Computed values

r2SCAN run on Bi2GaSbTe6 (space group Cm) (remark: doubtful: the cell and its end members may not have kept one structure) finished: energy relative to the composition-weighted average of BiSbTe3 and BiGaTe3 in their C2/m forms = 6.234 meV/atom